First-principles data

According to BEEF-vdW, a slab model of the (010) surface of AgRhSr₄ (thickness t ≈ 14 Å (ordered-cell indices), La substitution at the outermost Sr sites) has an electronic density of states near the Fermi level (within about 0.2 eV) of 0.888 states/eV per atom.
According to WC, NiIr (space group I4₁/amd) has an electronic density of states near the Fermi level (within about 0.2 eV) of 1.107 states/eV per atom and a ⟨v_F⟩ of 3.440 10⁵ m/s.
According to rev-vdW-DF2, the (100) surface of La3Pd (space group Pnma) (10.8 Å film) has an electronic density of states near the Fermi level (within about 0.2 eV) of 1.307 states/eV per atom.
According to r²SCAN, the (110) surface of Sc2PdCu (space group P4/mmm) (6.9 Å film) has an electronic density of states near the Fermi level (within about 0.2 eV) of 0.863 states/eV per atom.
According to r²SCAN, the (100) facet of Zn₈Cu (space group I4/mmm) (8.0 Å slab) (remark: doubtful) has an electronic density of states near the Fermi level (within about 0.2 eV) of 0.363 states/eV per atom.
According to GGA-PBEsol, a slab model of the (110) surface of Zn₂HfSc (approximately 9 Å thick) has an electronic density of states near the Fermi level (within about 0.2 eV) of 0.983 states/eV per atom.
According to r²SCAN+rVV10, the (0001) facet of Ni₃Ge₂ (space group R-3m) (18.3 Å slab) has an electronic density of states near the Fermi level (within about 0.2 eV) of 0.571 states/eV per atom.
At the GGA-PBEsol level, a slab model of the (10-10) surface of InAg₂Ca (thickness t ≈ 8 Å (ordered-cell indices), Zn substitution at the outermost Ag sites) (remark: doubtful) shows an electronic density of states near the Fermi level (within about 0.2 eV) of 0.467 states/eV per atom.